{"formula": "A15 IrNb₃", "case": "Zr_Ir, 1/8 substitution", "xc": "GGA-PBEsol", "D(E) averaged from about 0.4 eV below to about 0.4 eV above E_F [states/eV per atom]": 0.824}
{"formula": "Ti4SbN2S", "sg": "P-6m2", "xc": "HSE", "D(E) averaged from about 0.4 eV below to about 0.4 eV above E_F [states/eV per atom]": 0.344}
{"formula": "alpha-Sn", "sg": "Fd3̄m", "xc": "HSE12s", "D(E) averaged from about 0.4 eV below to about 0.4 eV above E_F [states/eV per atom]": 0.030}
{"formula": "Zr₂Si (zirconium silicide)", "sg": "I4/mcm", "xc": "TM", "D(E) averaged from about 0.4 eV below to about 0.4 eV above E_F [states/eV per atom]": 0.568}
{"formula": "CaScNi2Al4", "sg": "Amm2", "case": "Cd substituting for Ca, 1 in 4", "xc": "r²SCAN+rVV10", "D(E) averaged from about 0.4 eV below to about 0.4 eV above E_F [states/eV per atom]": 0.440}
{"formula": "Au₅Sn intermetallic", "sg": "R32", "case": "Pt_Sn, dopant: Pt, 12.5%", "xc": "GGA-PBEsol", "remark": "doubtful", "D(E) averaged from about 0.4 eV below to about 0.4 eV above E_F [states/eV per atom]": 0.321}
{"formula": "CaFeCoC₂ (calcium iron cobalt carbide)", "sg": "I4̄m2", "xc": "r²SCAN", "D(E) averaged from about 0.4 eV below to about 0.4 eV above E_F [states/eV per atom]": 0.401}
{"formula": "Y₂Pd₄ZnSi₃ (yttrium palladium zinc silicide)", "sg": "P4̄m2", "case": "neutral Yᵢ, periodic cell with 30 atoms", "xc": "optPBE-vdW", "D(E) averaged from about 0.4 eV below to about 0.4 eV above E_F [states/eV per atom]": 0.450}
{"formula": "Nb₃Ta₅C₂N₂", "sg": "P3m1", "case": "vanadium substitutional on Nb (site 1 of 3), 1/12 substitution", "xc": "r²SCAN-L", "D(E) averaged from about 0.4 eV below to about 0.4 eV above E_F [states/eV per atom]": 0.397}
{"formula": "Hf2TaMoSi2", "sg": "Pmc21", "xc": "GGA-PBEsol", "D(E) averaged from about 0.4 eV below to about 0.4 eV above E_F [states/eV per atom]": 0.307}
{"formula": "Y₅Ga₂Sn intermetallic", "sg": "Fmmm", "xc": "GGA-PBEsol", "remark": "doubtful: it relaxed to a cell whose proportions differ from the given one's by over 8%", "D(E) averaged from about 0.4 eV below to about 0.4 eV above E_F [states/eV per atom]": 1.071}
{"formula": "Co₄NiCu₃ intermetallic", "sg": "R3̄m", "xc": "GGA-PBEsol", "D(E) averaged from about 0.4 eV below to about 0.4 eV above E_F [states/eV per atom]": 1.093, "spin polarization near E_F [%]": -66.10, "max. atomic spin moment m_s [μB]": 1.634}